{"formula": "hydroxylated α-cristobalite SiO2(101) with 4.9 single silanols per nm²", "case": "reaction O-AlMe(OiPr)* + H → O-Al(OiPr)(CH2)* + H2 (hydrogen abstraction by a radical; following O-H* + AlMe2(OiPr) → O-AlMe(OiPr)* + CH4; the grafted Al is bonded to one O and one OH of the surface), 1.63 nm² surface cell", "xc": "r2SCAN+rVV10", "H-H distance at the transition state (a bond that the reaction forms) [Å]": 0.95, "C-H distance at the transition state (a bond that the reaction breaks) [Å]": 1.34, "lower bound on the transition state's imaginary frequency [cm-1]": 916}